{"compound": "SnAuMnNbSi", "space_group": "No. 6", "method": "DFT-r2SCAN", "total magnetic moment per atom [Bohr magnetons per atom]": 0.00}
{"compound": "InZr3N5", "space_group": "Cm", "method": "DFT-r2SCAN", "total magnetic moment per atom [Bohr magnetons per atom]": 0.00}